compound; symmetry; system; theory; remark; calculated E_g [eV]; experiment
Ta3NbC4; Cmmm; +3% biaxial strain in the (001) plane, other dimensions held; DFT (PBEsol); -; 0.00; -
GeInSbTe4; -; free-standing 2D crystal, on the lattice of GeBiSbTe4; hybrid DFT (HSE06); doubtful: the step to a band edge, which was taken from another method's bands, may not hold here; 0.00; -
gamma-trigermanium tetranitride; -; +1.5% uniaxial strain along [001]; HSE06@PBE; -; 3.20; -
SrPbTi2O6; P4/mmm; -; hybrid DFT (HSE06); -; 3.25; Pb0.5Sr0.5TiO3 (alloy): optical gap = 3.55 eV (film)
HgZn2SeTe2; I-4m2; on the lattice of Cd2HgSeTe2; hybrid DFT (HSE06); -; 0.68; -
hawleyite (cadmium monosulfide); -; -1.5% biaxial strain in the (001) plane; GW (G0W0 from LDA); -; 1.97; unstrained CdS (sphalerite, F-43m): band gap = 2.42 eV (298 K)
Al2Ni3Ti3; Pm; -1% uniaxial strain along [001]; DFT (PBE); -; 0.00; -
Li4Cl3Br; Cmmm; -3% uniaxial strain along [100]; GW (G0W0 from PBE); -; 8.05; -
Ni4ZnY; Cmmm; -; DFT (r2SCAN); -; 0.00; -
1T-TiSSe; -; -; optB88-vdW; -; 0.00; -
Ca2ScNbO6; P4/mmm; -; DFT (PBEsol); -; 1.42; -
Cs6O2ICl; P-6m2; -; RPBE; -; 2.00; -
tetragonal lead(II) titanate; P4mm; -; GW (G0W0 from PBE); -; 3.58; -
Ga6InAlAs8; I-42m; +1% uniaxial strain along [100]; HSE06@PBE; -; 1.39; -
magnesium aluminium oxide; R3m; -0.5% biaxial strain in the (0001) plane; HSE06@PBE; -; 6.26; -
Mg4PCl5; P-62m; -; PBE0@PBE; -; 4.37; -
wurtzite aluminium arsenide; -; -; HSE06@PBE; -; 2.38; AlAs (F-43m): band gap = 2.2 eV (0 K)
Zn5CdSb4; P-42m; -; hybrid DFT (HSE06); -; 0.00; -
osmium monosilicide; P63/mmc; started as NiAs type; DFT (r2SCAN); -; 0.00; OsSi (cubic FeSi type, P213): band gap = 0.34 eV (300 K)
Cd2SSe; I212121; -2% biaxial strain in the (001) plane; DFT (PBEsol); -; 0.69; -
SnGeSi2O8; Pm; +1% biaxial strain in the (001) plane; HSE06@PBE; -; 4.08; -
Zn2PH; P-6m2; at 4 GPa; DFT (PBEsol); -; 0.00; -
rutile germanium(IV) oxide; -; started as Pnnm; HSE06@PBE; -; 2.96; band gap = 4.68 eV (rutile)
fluorite TiO2; Fm-3m; -; B3LYP; -; 2.90; TiO2 (anatase, I41/amd): band gap = 3.3 eV (approximate value)